Simulation summary

[r²SCAN] Ho2Ru3Ge5 [Ibam]: density of states at the Fermi level = 0.14 per eV per atom
[r²SCAN] CaAl7 [Fm-3m]: density of states at the Fermi level = 0.34 per eV per atom
[r²SCAN] Pd3Pt2 [No. 139]: density of states at the Fermi level = 1.46 per eV per atom
[r²SCAN] Nb3Ta4Ti4 [No. 12]: density of states at the Fermi level = 1.25 per eV per atom
[r²SCAN] Co4Ga3Mn [No. 47]: density of states at the Fermi level = 0.35 per eV per atom
[r²SCAN] AlYZn [No. 187]: density of states at the Fermi level = 0.61 per eV per atom
[r²SCAN] AlNbPdPt [No. 99]: density of states at the Fermi level = 0.56 per eV per atom
[r2SCAN+rVV10] BaCuSb2Te4 [No. 63]: density of states at the Fermi level = 0.19 per eV per atom
[r²SCAN] CoY8Zn2 [No. 12]: density of states at the Fermi level = 0.51 per eV per atom
[r²SCAN] Cr5Ni5Rh2 [No. 12]: density of states at the Fermi level = 1.13 per eV per atom
[r²SCAN] MgCu6Al6 [Immm]: density of states at the Fermi level = 0.28 per eV per atom
[r²SCAN] BaGa2Zn2 [No. 139]: density of states at the Fermi level = 0.39 per eV per atom
[r²SCAN] MgGa2Al2 [C2/c]: density of states at the Fermi level = 0.35 per eV per atom
[r²SCAN] Au7SnSr2 [No. 115]: density of states at the Fermi level = 0.28 per eV per atom
[r²SCAN] MgWB4 [Immm]: density of states at the Fermi level = 0.19 per eV per atom
[r2SCAN+rVV10] Y2SnTe [I41/amd]: density of states at the Fermi level = 0.15 per eV per atom
[r²SCAN] Al12GeMg16 [No. 160]: density of states at the Fermi level = 0.34 per eV per atom
[r²SCAN] CrZn2 [No. 12]: density of states at the Fermi level = 0.29 per eV per atom
[r2SCAN+rVV10] AgBa2Bi3 [No. 25]: density of states at the Fermi level = 0.34 per eV per atom
[r²SCAN] AgCu3La4 [No. 25]: density of states at the Fermi level = 0.76 per eV per atom
[r²SCAN] FeMnZr2 [No. 225]: density of states at the Fermi level = 1.08 per eV per atom
[r²SCAN] Al4Ir2NiY [No. 166]: density of states at the Fermi level = 0.49 per eV per atom
[r²SCAN] PtSi2 [No. 58]: density of states at the Fermi level = 0.33 per eV per atom
[r²SCAN] V2CrB2 [P4/mbm]: density of states at the Fermi level = 0.27 per eV per atom
[r²SCAN] NdNi2As2 [P4/nmm]: density of states at the Fermi level = 0.34 per eV per atom
[r²SCAN] VMn2Pd5 [Pbam]: density of states at the Fermi level = 0.65 per eV per atom
[r²SCAN] Co13Fe4Y2 [No. 160]: density of states at the Fermi level = 0.76 per eV per atom
[r2SCAN+rVV10] Ba3Ce2ThBi6 [C2/m]: density of states at the Fermi level = 0.29 per eV per atom
[r²SCAN] Nb2V3W2 [No. 12]: density of states at the Fermi level = 1.10 per eV per atom
[r²SCAN] FeSe4Ta2 [No. 12]: density of states at the Fermi level = 0.27 per eV per atom
[r²SCAN] CoMgY [No. 63]: density of states at the Fermi level = 0.43 per eV per atom
[r²SCAN] N2PaSbU [No. 107]: density of states at the Fermi level = 0.12 per eV per atom